Calculated properties

We ran DFT-PBEsol on HfTiN₂(110) surface (P4/mmm) (film 10.9 angstroms in thickness) and found that its near-Fermi-level density of states (DOS, window half-width ≈ 0.2 eV) is 0.393 states/eV per atom.
We ran DFT-PBE on RuNiSi₄(101) surface (P4/mmm) (film 9.6 angstroms in thickness) and found that its near-Fermi-level density of states (DOS, window half-width ≈ 0.2 eV) is 0.539 states/eV per atom.